First-principles data

r2SCAN with HSE06 band edges predicts that interstitial O in RbYO2 [R-3m] (in the growth that favours it most) (remark: further charges may be stable) has a ΔH_f (E_F = E_VBM + E_g/2) of 2.16 eV.

r2SCAN with HSE06 band edges predicts that a Pb antisite on the Ti site in O6PbTi2 [C2/m, No. 12] (equilibrated with the crystal's decomposition phases) has a ΔH_f (E_F = E_VBM + E_g/2) of 1.03 eV.

r2SCAN+rVV10 with HSE06 band edges predicts that Cs on Sm's site in CsSmSiS4 [P212121] (in the growth that favours it most) has a ΔH_f (E_F = E_VBM + E_g/2) of 1.17 eV.

r2SCAN+rVV10 with HSE06 band edges predicts that an interstitial H atom in F8Sn3 [P21/c, No. 14] (in the growth environment that most promotes this defect) has a ΔH_f (E_F = E_VBM + E_g/2) of 1.53 eV.

r2SCAN with HSE06 band edges predicts that a Zr substitutional on La in AgLa3Se7Si [P63, No. 173] (in the growth environment that most promotes this defect) has a ΔH_f (E_F = E_VBM + E_g/2) of 1.26 eV.

r2SCAN+rVV10 with HSE06 band edges predicts that a P vacancy in AlP3Sr3 [Cmce, No. 64] (Wyckoff position 16g (0.16, 0.2, 0.62), chemical potential limit giving the lowest defect formation energy) (remark: further charges may be stable) has a ΔH_f (E_F = E_VBM + E_g/2) of 0.73 eV.

r2SCAN with HSE06 band edges gives Pb vacancy in Ca2Pb [Pnma] (in the growth that favours it most) a ΔH_f (E_F = E_VBM + E_g/2) of 0.76 eV.

r2SCAN with HSE06 band edges predicts that Ga vacancy in GaAlO3 [Pna21] (site 4a at 0.18 0.84 0.19, in the growth that favours it most) has a ΔH_f (E_F = E_VBM + E_g/2) of 2.61 eV.

r2SCAN with HSE06 band edges predicts that an O interstitial in Au2BaO8Sr4 [I4/mmm, No. 139] (in the growth environment that most promotes this defect) has a ΔH_f (E_F = E_VBM + E_g/2) of 1.22 eV.

r2SCAN+rVV10 with HSE06 band edges gives an Ag vacancy in AgCd2GaSe4 [I-42m, No. 121] (in the growth environment that most promotes this defect) a ΔH_f (E_F = E_VBM + E_g/2) of 0.38 eV.

r2SCAN with HSE06 band edges predicts that a F substitutional on O in AsBBa3O3 [P63/mmc, No. 194] (in the growth environment that most promotes this defect) has a ΔH_f (E_F = E_VBM + E_g/2) of 1.43 eV.

r2SCAN+rVV10 with HSE06 band edges gives a Na substitutional on Ba in rock-salt BaS [Fm-3m, No. 225] (in the growth environment that most promotes this defect) a ΔH_f (E_F = E_VBM + E_g/2) of 0.25 eV.